First-principles data

At the r²SCAN level, the (100) surface plane of Ti3Ru6AlSi2 (Immm, orthorhombic) shows a WF of 4.44 eV. At the r²SCAN level, the (331) surface plane of Pd6Hg2B (Fm-3m, cubic) shows a WF of 4.46 eV. According to r²SCAN+rVV10, the (013) surface plane of TaFeP (Pnma, orthorhombic) (no spin) has a WF of 4.39 eV. According to r²SCAN, the (110) surface of MgPdTe (F-43m) has a WF of 3.93 eV. According to r²SCAN, the (101) surface plane of NaBaHfSbO6 (P42/mmc, tetragonal) has a WF of 5.05 eV. At the r²SCAN level, the (210) surface of TiTc2Si (Fm-3m) shows a WF of 4.10 eV. At the r²SCAN level, the (101) surface of Zr5CN4 (C2/m) shows a WF of 2.31 eV. At the r²SCAN+D4 level, the (011) surface plane of Au5Bi2Sb4 (C2/c, monoclinic) shows a WF of 4.43 eV. According to r²SCAN, the (211) surface plane of Ir5Si4 (P4/m, tetragonal) has a WF of 5.11 eV. According to r²SCAN, the (110) surface plane of RuPtGa3 (I4mm, tetragonal) has a WF of 4.68 eV. At the r²SCAN level, the (10-12) surface plane of TiMoN2 (P63/mmc, hexagonal) shows a WF of 4.18 eV. At the r²SCAN level, the (211) surface plane of Fe2MnSi (P42/mmc, tetragonal) shows a WF of 4.11 eV.